compound, space group, system, method, remark, result
Ru2GeZn, P4/mmm, -, DFT (LDA), -, computed bandgap energy 0.00 eV
Be2SeS, Cmmm, -, PET-OMAD-S (machine-learned potential), -, shear sound speed (polycrystalline) 3.490 km/s; elastic-constant Debye temperature T_D 457.5 K
Ag4H5Li, "I4/m, tetragonal", -, DFT-PBEsol, without LO-TO splitting, highest Γ-point phonon frequency 1191 1/cm
Si5Sn, "I-4m2, tetragonal", -, DFT-PBEsol, -, computed direct band gap 0.196 eV
Al3Ir2Rh, "Cmmm, orthorhombic", "biaxially strained by +2% in the (001) plane, cell otherwise fixed", DFT-r2SCAN, without LO-TO splitting, highest Γ-point phonon frequency 340 1/cm
As3In6P2Sb, "P-4m2, tetragonal", -, DFT-HSE06, -, E_form -0.31 eV/atom
Li2Rb2SeTe, "Imma, orthorhombic", uniaxial strain ε = +2% along [001], DFT-HSE06, -, V/N 30.0 Å³/atom
AlRu2Si, "Fm-3m, cubic", "+1% [110] uniaxial strain, lateral dimensions fixed", DFT-r2SCAN, without LO-TO splitting, highest Γ-point phonon frequency 354 1/cm
O3ScY, "P2_1/m, monoclinic", -, r2SCAN+rVV10, -, V/N 12.5 Å³/atom
NiPtSe4, "P2/m, monoclinic", -, HSE06+D3(BJ), -, E_form -0.40 eV/atom
AlAsSZn, "R3m, rhombohedral", under biaxial strain of -2.4% in the (0001) plane, LC-ωPBE, -, computed direct band gap 6.980 eV
MgPb2SSe3Sn, "Pm, monoclinic", -, DFT-r2SCAN, -, D_calc 6.501 g/cc; avg. NN distance r_NN 2.801 Å; unit-cell parameter a 7.230 Å; unit-cell parameter b 4.186 Å; c lattice constant 7.335 Å; β (conventional cell) 108.0 degrees
La3NAs2, Immm, -, DFT-PBEsol, -, lowest zone-centre optic mode frequency (negative when imaginary) -171.4 1/cm
AsIn4P3, "Cm, monoclinic", -, DFT-r2SCAN, without LO-TO splitting, highest Γ-point phonon frequency 323 1/cm
CaSSeSn, "Pmm2, orthorhombic", -, DFT-r2SCAN, -, V/N 25.7 Å³/atom
CaLaPd, "Cmcm, orthorhombic", -, DFT-PBEsol, without LO-TO splitting, highest Γ-point phonon frequency 172 1/cm
Al2BInN4, "P-42m, tetragonal", "biaxially strained by +3% in the (001) plane, cell otherwise fixed", DFT-HSE06, -, computed direct band gap 2.877 eV
CdHg4S2SeTe2, "Cm, monoclinic", -, optB88-vdW, -, mixing enthalpy with respect to Cm CdHg4Se3Te2 and Cm CdHg4S3Te2 -0.382 meV atom⁻¹
CdMgO7Zn5, "R3m, rhombohedral", -, DFT-PBEsol, -, V/N 12.3 Å³/atom
Ti2MoGa, P4/mmm, -, DFT (LDA), -, density of states N(E) averaged over approximately E_F ± 0.2 eV 0.647 states/eV per atom; avg. Fermi velocity v_F 3.601 10⁵ m/s
MgSnZn, "P6_3/mmc, hexagonal", -, DFT-r2SCAN, -, "isotropically averaged Drude plasma energy 8.236 eV; in-plane Drude plasma frequency 8.228 eV; unscreened plasma frequency along c 8.253 eV; direction-averaged ρλ 9.352 10⁻¹⁶ Ω m²; bulk resistivity × MFP, basal plane 9.330 10⁻¹⁶ Ω m²; ρλ figure of merit for c-axis transport 9.398 10⁻¹⁶ Ω m²"
Ag2CdSiSe3Te, Cm, "+3% biaxial strain in the (100) plane, other dimensions held", DD-PBE0, -, computed bandgap energy 0.94 eV
MgAgCl3, R-3, -, PET-OMAD-S+D3(BJ) (machine-learned potential), -, compression modulus 49 GPa
I6InNaSr2, "R3, rhombohedral", -, DFT-HSE06, -, computed bandgap energy 3.89 eV